First-principles data

r²SCAN run on hexagonal Ti2SiB (P63/mmc) finished: net magnetic moment μ = 0.00 μB per atom
r²SCAN run on cubic Ge32OSe31 (Pm-3m) finished: net magnetic moment μ = 0.00 μB per atom
r²SCAN+rVV10 run on orthorhombic Mg3Hg2Se5 (Cmc21) finished: net magnetic moment μ = 0.00 μB per atom
r²SCAN+rVV10 run on NH4CdCl3-type RbPbI3 finished: net magnetic moment μ = 0.00 μB per atom
r²SCAN+rVV10 run on tetragonal ZrOS (P4/nmm) finished: net magnetic moment μ = 0.00 μB per atom
r²SCAN run on trigonal HfTi2N3 (P-3m1) finished: net magnetic moment μ = 0.00 μB per atom
r²SCAN+rVV10 run on orthorhombic perovskite SrNbO3 finished: net magnetic moment μ = 0.00 μB per atom
r²SCAN run on hexagonal CaZnOS (P63mc) finished: net magnetic moment μ = 0.00 μB per atom
r²SCAN run on SrMg4Pd2 (P42/mnm) finished: net magnetic moment μ = 0.00 μB per atom
r²SCAN+rVV10 run on Ag4Zn3 (I4/mmm) finished: net magnetic moment μ = 0.00 μB per atom
r²SCAN0 run on Na6Mo10O33 (P-1) finished: net magnetic moment μ = 0.00 μB per atom
r²SCAN+rVV10 run on Zr5CuSb3 (P63/mcm) finished: net magnetic moment μ = 0.00 μB per atom
r²SCAN+rVV10 run on CdInSbTe (R3m) finished: net magnetic moment μ = 0.00 μB per atom
r²SCAN+rVV10 run on monoclinic Cd4GeS6 (Cc) finished: net magnetic moment μ = 0.00 μB per atom
r²SCANh run on tetragonal SrV4O9 (P4/n) finished: net magnetic moment μ = 0.00 μB per atom
r²SCAN run on tetragonal CaMgSi2As4 (I-4) finished: net magnetic moment μ = 0.00 μB per atom
r²SCAN+rVV10 run on triclinic Ag2HgGeSe2S2 (P1) finished: net magnetic moment μ = 0.00 μB per atom
r²SCAN run on Ca2PuRu2 (C2/c) finished: net magnetic moment μ = 0.77 μB per atom
r²SCAN run on tetragonal Zr4Co4Si7 (I4/mmm) finished: net magnetic moment μ = 0.00 μB per atom
r²SCAN run on NbPd6Ag (P4/mmm) finished: net magnetic moment μ = 0.00 μB per atom
r²SCAN run on Ba3ReN3 (P63/m) finished: net magnetic moment μ = 0.00 μB per atom
r²SCAN+rVV10 run on Rb2SnO2S (Cmcm) finished: net magnetic moment μ = 0.00 μB per atom
r²SCAN run on AgGaS2 (Pna21) finished: net magnetic moment μ = 0.00 μB per atom
r²SCAN+U run on tetragonal Mg24HgZn4Ni3O32 (I4/mmm) (remark: the magnetic order is undecided) finished: net magnetic moment μ = 0.03 μB per atom
r²SCANh run on Pb16Tm7ScSb8O48 (C2) (remark: 4f moments left out) finished: net magnetic moment μ = 0.00 μB per atom
GGA-PBEsol run on tetragonal V5Si3 finished: net magnetic moment μ = 0.00 μB per atom
r²SCAN+rVV10 run on rhombohedral In7Te10 (R32) finished: net magnetic moment μ = 0.00 μB per atom
r²SCAN run on orthorhombic Er2Cu3Si (Pmm2) (remark: 4f moments left out) finished: net magnetic moment μ = 0.00 μB per atom
r²SCAN run on triclinic Sr7Al12TaO24Se2 (P1) (remark: the magnetic order is undecided) finished: net magnetic moment μ = 0.02 μB per atom
r²SCAN+rVV10 run on orthorhombic NaScTiO4 (Pnma) finished: net magnetic moment μ = 0.00 μB per atom
revTPSS run on θ-CuAl2 (I4/mcm) finished: net magnetic moment μ = 0.00 μB per atom
r²SCAN+rVV10 run on trigonal Y3Cu2Ga (P-3m1) finished: net magnetic moment μ = 0.00 μB per atom